According to r2SCAN+rVV10, SrPt2Bi4 (space group P42/mnm) has a σ_abs/V for a small spherical nanoparticle in water at λ = 400–700 nm of 15 μm²/μm³ and a σ_abs/V for a small spherical nanoparticle in water at λ = 700–1350 nm of 4.4 μm²/μm³.
At the r²SCAN level, intermetallic Sc3Ni2CuAl3 (space group P-62m) shows an EFG tensor eigenvalue V_zz for Al of 1.43 ×10²¹ V/m², an electric field gradient asymmetry η at the aluminum nucleus of 0.77, an Al quadrupolar coupling magnitude of 5.08 MHz and a maximum aluminum nuclear quadrupole resonance (NQR) frequency of 1.40 MHz.